DFT results

Calculations on an Ir-for-Al substitution (Ir_Al) in 2H-AlN (net magnetization 2 μB (q = 0), 3 μB (q = -1)) with HISS (remark: from an extrapolated curve; such barriers missed their lab check, and real ones can be far lower) yield a classical activation energy for hole capture at charge -1, from the CC diagram of 2.04 eV.
Calculations on the Ge–vacancy complex (Ge_Si–V_Si) in 4H-SiC (hexagonal–hexagonal Si site pair, spin magnetic moment 2 μB at charge 0 and 3 μB at charge -1, in a higher-lying local minimum at charge 0) with HSE06 hybrid DFT (remark: the same atoms are lower as another defect; may be a broken-symmetry spin state; the pair isn't bound at some charges; such barriers missed their lab check, and real ones can be far lower) yield a classical activation energy for hole capture at charge -1, from the CC diagram of 1.17 eV and a Marcus activation energy for hole capture by the defect in charge state -1 of 1.11 eV.
Calculations on N on Si's site next to interstitial C in diamond cubic Si (space group Fd-3m) (net spin 0 μB at charge +1 and 1 μB at charge 0) with DD-r²SCAN (remark: the carrier changes its orbital on the way; such barriers missed their lab check, and real ones can be far lower) yield a classical activation energy for hole capture at charge 0, from the CC diagram of 0.03 eV and a Marcus activation energy for hole capture by the defect in charge state 0 of 0.03 eV.
With HSE06 hybrid DFT, we obtain for a Te-for-O substitution (Te_O) in alpha-Al2O3 (net magnetization 0 μB (q = +4), 1 μB (q = +3)) (remark: it has rearranged away from the named sites; one charge is never the lowest (negative U); an unsure charge correction; from an extrapolated curve; such barriers missed their lab check, and real ones can be far lower) a ΔEb for electron capture, q = +4 (classical, from potential energy curves along the configuration coordinate) of 1.72 eV.
Calculations on an Y-for-Zr substitution (Y_Zr) in monoclinic ZrO2 (net magnetization 1 μB (q = 0), 0 μB (q = -1)) with HSE06 hybrid DFT (remark: the same atoms are lower as another defect; such barriers missed their lab check, and real ones can be far lower) yield a ΔEb for electron capture, q = 0 (classical, from potential energy curves along the configuration coordinate) of 2.50 eV.
Calculations on Au on Mg's site in MgO (space group Fm-3m) (net spin 1 μB at charge 0 and 0 μB at charge -1) with HSE06 hybrid DFT (remark: from an extrapolated curve; such barriers missed their lab check, and real ones can be far lower) yield a classical activation energy for hole capture at charge -1, from the CC diagram of 0.91 eV.
Calculations on the Y–H complex (Y_Hf–H_i) in monoclinic HfO2 (space group P21/c, monoclinic) (total magnetic moment 1 μB for q = -1 and 0 μB for q = -2, metastable configuration at q = -2) with HSE06 hybrid DFT (remark: one charge is never the lowest (negative U); the pair isn't bound at some charges; one charge would lose its carrier to a band; such barriers missed their lab check, and real ones can be far lower) yield a ΔEb for electron capture, q = -1 (classical, from potential energy curves along the configuration coordinate) of 0.20 eV and a Marcus activation energy for electron capture by the defect in charge state -1 of 0.19 eV.
Calculations on the C–C complex (C_Si–C_Si) in β-Si3N4 (total magnetic moment 0 μB for q = 0 and 1 μB for q = -1, metastable configuration at q = 0) with HISS (remark: one charge is never the lowest (negative U); the pair isn't bound at some charges; such barriers missed their lab check, and real ones can be far lower) yield a ΔEb for electron capture, q = 0 (classical, from potential energy curves along the configuration coordinate) of 2.37 eV, a Marcus activation energy for electron capture by the defect in charge state 0 of 1.30 eV, a classical activation energy for hole capture at charge -1, from the CC diagram of 1.35 eV and a Marcus activation energy for hole capture by the defect in charge state -1 of 1.36 eV.
Calculations on B on Ge's site next to a vacancy of Ge in diamond-cubic Ge (space group Fd-3m) (net spin 0 μB at charge -1 and 1 μB at charge -2) with HSE06 hybrid DFT (remark: the spin is unsure; the pair isn't bound at some charges; depends on the cell's size; from an extrapolated curve; such barriers missed their lab check, and real ones can be far lower) yield a ΔEb for electron capture, q = -1 (classical, from potential energy curves along the configuration coordinate) of 0.21 eV.
Calculations on Cd on Ga's site next to a vacancy of Ga in wurtzite GaN (space group P63mc) (net spin 2 μB at charge 0 and 3 μB at charge -1, in a metastable form at charge 0) with HSE06 hybrid DFT (remark: the same atoms are lower as another defect; may be a broken-symmetry spin state; the spin is unsure; the carrier changes its orbital on the way; from an extrapolated curve; such barriers missed their lab check, and real ones can be far lower) yield a classical activation energy for hole capture at charge -1, from the CC diagram of 0.13 eV.
Calculations on an As-for-Ga substitution (As_Ga) in monoclinic Ga2O3 (Ga sublattice position coordinated by 4 O atoms, mean separation 1.84 Å, total spin magnetization 0 μB (charge state +2), 1 μB (charge state +1)) with r2SCAN meta-GGA (remark: one charge is never the lowest (negative U); the host also self-traps holes; such barriers missed their lab check, and real ones can be far lower) yield a classical activation energy for hole capture at charge +1, from the CC diagram of 0.08 eV.
With r2SCAN meta-GGA, we obtain for the Zn–vacancy complex (Zn_Ga–V_Ga) in zinc blende GaAs (space group F-43m, cubic) (net magnetization 2 μB (q = 0), 1 μB (q = -1)) (remark: the same atoms are lower as another defect; it has rearranged away from the named sites; the spin is unsure; one vibration describes it poorly; such barriers missed their lab check, and real ones can be far lower) a ΔEb for electron capture, q = 0 (classical, from potential energy curves along the configuration coordinate) of 0.11 eV.